Computed values

At the AMSET without the carriers' screening of phonons (r²SCAN's bands fitted to HSE06's, with spin-orbit coupling) level, NaTaSe2 (space group P63/mmc) (temperature: 300, bands: hse06, carriers: holes, doping: 19) shows a mobility of holes at 300 K by AMSET of 209 cm²/(V s), a mobility of holes at 300 K by AMSET along the second-best axis of 302 cm²/(V s), a share of polar phonons in the pure crystal's scattering of holes at 300 K of 90 %, a rate at which polar phonons scatter holes in the pure crystal at 300 K of 19.5 per ps, a mobility with 10¹⁹ holes per cm³ at 300 K by AMSET of 105 cm²/(V s) and a conductivity with 10¹⁹ holes per cm³ at 300 K by AMSET of 169 S/cm.
According to AMSET without the carriers' screening of phonons (r²SCAN's bands fitted to HSE06's, with spin-orbit coupling), LiAgSn₂Si₃As₆ (space group I222, no. 23) (temperature: 300, bands: hse06, carriers: holes, doping: 19) has a mobility of holes at 300 K by AMSET of 133 cm²/(V s), a mobility of holes at 300 K by AMSET along the second-best axis of 99 cm²/(V s), a share of polar phonons in the pure crystal's scattering of holes at 300 K of 93 %, a rate at which polar phonons scatter holes in the pure crystal at 300 K of 19.6 per ps, a mobility with 10¹⁹ holes per cm³ at 300 K by AMSET of 72 cm²/(V s) and a conductivity with 10¹⁹ holes per cm³ at 300 K by AMSET of 115 S/cm.
At the AMSET without the carriers' screening of phonons (r²SCAN's bands fitted to HSE06's, with spin-orbit coupling) level, TaCoSi (space group F4̄3m, no. 216) (temperature: 300, bands: hse06, carriers: holes, doping: 19) shows a mobility of holes at 300 K by AMSET of 215 cm²/(V s), a mobility of holes at 300 K by AMSET along the second-best axis of 215 cm²/(V s), a share of polar phonons in the pure crystal's scattering of holes at 300 K of 95 %, a rate at which polar phonons scatter holes in the pure crystal at 300 K of 12.2 per ps, a mobility with 10¹⁹ holes per cm³ at 300 K by AMSET of 120 cm²/(V s) and a conductivity with 10¹⁹ holes per cm³ at 300 K by AMSET of 192 S/cm.
According to AMSET (r²SCAN's bands fitted to HSE06's, with spin-orbit coupling), PbS₂ (space group P2, no. 3) (temperature: 300, bands: hse06, carriers: holes, doping: 19) has a mobility of holes at 300 K by AMSET of 31 cm²/(V s), a mobility of holes at 300 K by AMSET along the second-best axis of 22 cm²/(V s), a share of polar phonons in the pure crystal's scattering of holes at 300 K of 96 %, a rate at which polar phonons scatter holes in the pure crystal at 300 K of 112.6 per ps, a mobility with 10¹⁹ holes per cm³ at 300 K by AMSET of 57 cm²/(V s) and a conductivity with 10¹⁹ holes per cm³ at 300 K by AMSET of 91 S/cm.
According to AMSET without the carriers' screening of phonons (r²SCAN's bands fitted to HSE06's, with spin-orbit coupling), CdAs₂ (space group P4₁2₁2, no. 92) (temperature: 300, bands: hse06, carriers: holes, doping: 19) has a mobility of holes at 300 K by AMSET of 68 cm²/(V s), a mobility of holes at 300 K by AMSET along the second-best axis of 50 cm²/(V s), a share of polar phonons in the pure crystal's scattering of holes at 300 K of 91 %, a rate at which polar phonons scatter holes in the pure crystal at 300 K of 31.5 per ps, a mobility with 10¹⁹ holes per cm³ at 300 K by AMSET of 41 cm²/(V s) and a conductivity with 10¹⁹ holes per cm³ at 300 K by AMSET of 66 S/cm. Measurements on CdAs2 (I4122) find a hole mobility of 100 cm²/(V s) (300 K).
According to AMSET without the carriers' screening of phonons (r²SCAN's bands fitted to HSE06's, with spin-orbit coupling), CsCuO (space group Cmcm, no. 63) (temperature: 300, bands: hse06, carriers: holes, doping: 19) has a mobility of holes at 300 K by AMSET of 4 cm²/(V s), a mobility of holes at 300 K by AMSET along the second-best axis of 1 cm²/(V s), a share of polar phonons in the pure crystal's scattering of holes at 300 K of 98 %, a rate at which polar phonons scatter holes in the pure crystal at 300 K of 536.6 per ps, a mobility with 10¹⁹ holes per cm³ at 300 K by AMSET of 3 cm²/(V s) and a conductivity with 10¹⁹ holes per cm³ at 300 K by AMSET of 5 S/cm.